Calculated properties

compound	case	functional	remark	formation energy in charge state 0 [eV]
O at an interstitial site in low-density amorphous InGaZnO4, ρ = 4.75 g cm⁻³	site hosting a peroxide (O₂²⁻) unit at defect charge 0, one O lying 2.17 and 2.25 Å from two In, the other 2.09 Å from Zn and 2.16 Å from In, electron chemical potential at the CBM, ½O2 reference state	HISS	a learned potential made the glass; not checked against measurements, and a related check on crystals missed; one site in one model	0.39